Simulation summary

Crystal	Symmetry	System	Functional	Remark	Result
wolfram (W)	Im-3m	free-standing [110] NW (diameter 0.6 nm), 8 atoms per repeat	r2SCAN	not checked against measurements; magnetic here, unlike the bulk, perhaps spuriously	per-atom excess energy E_exc vs. bulk (0 K) 2.460 eV per atom; (E − E_bulk)/A at 0 K (A the nominal surface area) 3.72 J m-2
a Si dangling bond (backed by two Ge and one Si) near the interface of HfO2/SiO2 on Si0.75Ge0.25(001) strained to Si	-	0.6 Å into the Si0.75Ge0.25 from interface 4, the lower (001) face of Si0.75Ge0.25 against SiO2, total charge -1, reaction: Si-H + H in a bond of the channel → bare Si + H2	r2SCAN	one path at one site in one model; the bonds that change differ from those named; the same calculation in HSE06 missed its lab check	barrier for the forward reaction 1.00 eV; reverse barrier 0.30 eV; EFS − EIS 0.70 eV